DFT results

At the GGA-PBEsol level, ZnGeN2 (R-3m) shows a formation energy of 0.1 eV per atom. According to GGA-PBEsol, cubic V3Si has a density of states within about 0.2 eV of the Fermi level of 1.483 states/eV per atom. At the GGA-PBEsol level, tetragonal KLiTe (P4/nmm) (at 1 GPa) shows a change in volume of -4.112 %. At the PET-OMAD-S (machine-learned potential) level, cubic ordered Al0.75Ga0.25P (P-43m) shows a formation energy of -0.5 eV per atom.